Calculated properties

Formula  Symmetry  System  measured  Functional  Remark  Workfunction [eV]
NbWO$_4$  -  (100) surface slab, about 11 Å thick ({110} on the underlying tetragonal axes), with S for the outermost O  -  GGA-PBE  -  4.9
Mg5Ge  R32  (10-10) surface, 4.7 Å film  -  GGA-PBE  -  3.7
(0001)-oriented hcp Ru surface  P6$_3$/mmc  12.7 Å film  work function = 5.4 eV (hcp, single crystal, (0001) face)  GGA-PBE  -  5.0
(100)-oriented RuNiGe$_2$ surface  P2$_1$  9.5 Å film  -  GGA-PBEsol  -  4.5
(11$\bar{2}$0)-oriented CoAuAl$_3$ surface  P3m1  8.2 Å film  -  GGA-PBE  -  4.6
(100)-oriented CoPtGeSi surface  Pmn2$_1$  8.7 Å film  -  r²SCAN  -  4.8
(100)-oriented PtNiSi$_2$ surface  Pmn2$_1$  3.5 Å film  -  GGA-PBE  -  4.7
BeCo  Pm-3m  (110) surface, 7.3 Å film  -  GGA-PBEsol  -  5.1
(110)-oriented rutile-type IrO$_2$ surface  -  6.4 Å film  -  GGA-PBE  -  6.0
(11$\bar{2}$0)-oriented Na$_3$N surface  P6/mmm  6.6 Å film  -  GGA-PBEsol  doubtful  2.9
BaZrTe$_6$  Amm2  two-dimensional structure, 2 layers  -  r²SCAN  doubtful  4.5
(100)-oriented Ba$_2$PdO$_3$ surface  Immm  7.7 Å film  -  GGA-PBEsol  -  1.7